DFT results

An O atom (bonded to 1 In, 1 Ga and 2 Zn; 3.04 Å from the defect) at an O vacancy (charge +2; the missing O was bonded to 2 In, 1 Ga and 1 Zn; nearest metals In at 2.4 Å, In at 2.5 Å, Zn at 2.5 Å, Ga at 2.9 Å and Ga at 3.4 Å) in melt-quenched amorphous InGaZnO4 (quench rate 3 K/ps) was studied in DFT (r2SCAN) (remark: not checked against measurements; a learned potential made the glass; without the cell's charged background, about 0.2 eV higher per unit of positive charge; with the core hole its sign may differ), where its ΔEB(O 1s, initial state) with respect to the pristine-film O average equals 0.46 eV and its initial-state O 1s core-level shift (CLS) from the same atom's binding energy in the pristine structure equals 0.23 eV.